{"formula": "fluorine substituting for oxygen in amorphous gallium zinc oxide with Ga:Zn = 2:1", "case": "O site originally coordinated by two Ga (1.85, 2.03 Å) and two Zn (2.12, 2.15 Å), Fermi level at the CBM, relative to ½F2 and ½O2", "xc": "HSE06", "remark": "a learned potential made the glass; not checked against measurements; one site in one model; includes a lasting rearrangement of the glass", "formation energy in charge state -1 [eV]": 0.56}
{"formula": "zincblende AlP", "sg": "F-43m", "case": "Ge_P, charge state -1, free-carrier scattering neglected, defect concentration 1 × 10²⁰ cm⁻³, T = 300 K, RTA", "xc": "HSE06 (partly with r2SCAN force constants) + T-matrix and Boltzmann transport", "remark": "the same calculation in r2SCAN missed its lab check on dopants that give free carriers; the defect's scattering is probably a little low", "phonon frequency at 50% cumulative lattice thermal conductivity [THz]": 2.4, "Λph at 50% cumulative κph [nm]": 150}
{"formula": "bare Co(0001) slab", "case": "butanethiol adsorbed, 0.84 nm² periodic slab model", "xc": "r2SCAN+rVV10", "difference in cell dipole moment, after minus before adsorption (positive if its positive end points outward) [e Å]": 0.65, "adsorption-induced work function change [eV]": -1.39, "ZPVE contribution to the adsorption energy [eV]": 0.01, "harmonic entropy change of adsorption, ΔS_ads(250 °C, 1 bar) [J/(mol K)]": -188}
{"formula": "surface reaction CNH2_ads → NH2_ads + C_ads at the Hf/N-terminated (100) surface of HfN", "xc": "r2SCAN+rVV10//rev-vdW-DF2", "remark": "the same calculation in rev-vdW-DF2 missed its lab check; the program warned about an electronic state", "activation barrier relative to the adsorbed reactant [eV]": 0.51}
{"formula": "V_O in a-In-Ga-Zn-O (In:Ga:Zn = 4:1:1)", "case": "per-site values, averaged", "xc": "r2SCAN", "remark": "a learned potential made the glass; not checked against measurements; the RPA puts such levels lower in energy; leaves out sites that trap nothing, so probably too deep for the whole film; some of its traps are shallow in r2SCAN, and may ionise in a larger cell", "transition level ε(2+/0) measured down from the CBM [eV]": -0.57, "EC − ε(+2/0) after any downhill hop in each charge state [eV]": -0.78, "ε(+2/0) below the CBM, with both charge states at the same site [eV]": -0.39}
{"formula": "amorphous InGaZnO4", "case": "O atom (neighbours Ga at 1.87 Å (which has 4 O), Zn at 2.09 Å (3 O), In at 2.09 Å (6 O); 3.26 Å from the defect) at an O vacancy (charge 0; the missing O was bonded to 2 Ga and 1 Zn; nearest metals Ga at 2.3 Å, Zn at 2.7 Å, Ga at 3.1 Å, Ga at 3.2 Å and Zn at 3.5 Å)", "xc": "LAK with a full core hole on r2SCAN geometries", "remark": "such values missed their lab check; a learned potential made the glass; includes a lasting rearrangement of the glass", "O K-edge absorption onset shift relative to the same atom without the defect [eV]": -0.84, "O K-edge XAS spectral centroid relative to that of the same atom in the absence of the defect [eV]": -0.05}
{"formula": "bare Cu(111) slab", "case": "reaction HfCp(NMe2)3 → C11H22HfN3* + H* (by C-H scission; HfCp(NMe2)3 = (cyclopentadienyl)tris(dimethylamido)hafnium) at a full inhibitor layer of trichloro(propyl)silane (bound by Si(nPr)Cl3 → SiC3H7Cl2* + Cl*; 2.0 per nm²), lateral cell area 1.48 nm², under 10 Pa of gas", "xc": "transition-state theory on optB88-vdW//r2SCAN+rVV10", "remark": "not checked against measurements; a product has no bond to the surface, and might desorb; assumes that the H is carried off; the inhibitors move aside, over an unknown barrier; with estimated vibrations", "log10(r_net / s⁻¹) per site at 150 °C, competing reactions neglected": 2.0, "log10(r_net / s⁻¹) per site at 250 °C, competing reactions neglected": 1.1, "log10(r_net / s⁻¹) per site at 350 °C, competing reactions neglected": 0.5}
{"formula": "the reaction TiCpCl3* + Al(CH3)2Cl* → TiCpCl2* + Al(CH3)2Cl2* on Al-terminated Al3Ti(110)", "xc": "optB88-vdW//rev-vdW-DF2", "remark": "the same calculation in rev-vdW-DF2 missed its lab check; an adsorbate has partly split; only an estimate, as no saddle converged; the top lies below the separated reactants or products", "E_act vs. separately adsorbed reactants [eV]": -0.10}
{"formula": "SiMe3(NMe2) adsorbed on β-Si3N4(0001) with 6.0 F and 6.0 NH per nm²", "case": "molecular adsorption, coverage 0.67 nm⁻²", "xc": "RPA@PBEsol//r2SCAN+rVV10", "remark": "not checked against measurements", "E_slab+ads − E_slab − E_ads,free [eV]": -0.34}
{"formula": "antiferrodistortive SrTiO3", "case": "Al_Ti, charge +1, spin 1, about C1 symmetry, nucleus: O with 2 Ti at 1.96 Å and 2 Sr at 2.62 to 2.71 Å, 2.71 Å from the atom with the most spin, mean of 2 alike", "xc": "PBEsol on HSE06 geometries", "remark": "some of the distortion may be the host's own", "isotropic hyperfine interaction with the oxygen-17 nucleus [MHz]": -2.60, "b(¹⁷O) in A∥ = a + 2b [MHz]": -5.65, "nuclear quadrupole coupling constant of ¹⁷O [MHz]": -1.06, "N↑ − N↓ in the atom's Voronoi cell [electrons]": 0.074}
{"formula": "wurtzite Al0.67Sc0.33N alloyed with B at 2.08% of the cation sites", "case": "no applied stress, one SQS realization with cell contents Al31Sc16BN48", "xc": "r2SCAN+rVV10", "remark": "this method missed its lab check", "square of the thickness-mode electromechanical coupling factor kt [%]": 22.1}
{"formula": "*MoOCl4 → *MoOCl3 + *Cl over Mo(110)", "xc": "RPBE//rev-vdW-DF2", "remark": "this method puts whole depositions too far uphill", "reaction energy for separately adsorbed reactants and products [eV]": -0.89}